Computed values

Task: estimate the r2SCAN meta-GGA result for tetragonal Hf5Fe4Ni in P4/mmm, No. 123.
Answer: plasma frequency 3.19 eV, rms Fermi velocity 3.70 ×10⁵ m/s, resistivity times mean free path 19.4 ×10⁻¹⁶ Ω m², lowest plasma frequency 2.47 eV, highest plasma frequency 3.49 eV and resistivity times mean free path along best axis 16.6 ×10⁻¹⁶ Ω m²